MACE-MPA-0 (machine-learned potential) gives titanium-site zirconium (5-fold site) in Ti2Ge [P4/nmm] (1 in 16) a ΔE_sub of -0.24 eV.
DFT-PBEsol predicts that cadmium-site gallium (site 1 of 4) in Cd6S5Se [R3] (1 in 12) (remark: doubtful) has a ΔE_sub of 0.82 eV.
vdW-DF3-opt2 gives zinc-site tin in CaZnIn5 [P4/mmm] (1 in 4) (remark: doubtful: it includes the strain energy of another functional's geometry) a ΔE_sub of 0.34 eV.
optB88-vdW gives arsenic-site gold in Cu3AsS4 [I-42m] (1 in 4) (remark: doubtful: it includes the strain energy of another functional's geometry) a ΔE_sub of 0.58 eV.
r²SCAN+rVV10 gives iridium-site iron in TiIrCoAl [F-43m] (1 in 8) (remark: doubtful: it includes the strain energy of another functional's geometry) a ΔE_sub of 1.79 eV.
PET-OMAD-S (machine-learned potential) gives cadmium-site zinc (site 1 of 2) in ordered Mg0.25Cd0.75Te [Amm2] (1 in 12) a ΔE_sub of 0.00 eV.
DFT (r2SCAN) gives iodine-site bromine in a sheet of La2GeI2 (1 in 14) a ΔE_sub of -0.57 eV.
r²SCAN+SOC predicts that germanium-site antimony in LaYGeSe [R3m] (1 in 7) (remark: doubtful: it includes the strain energy of another functional's geometry) has a ΔE_sub of -0.93 eV.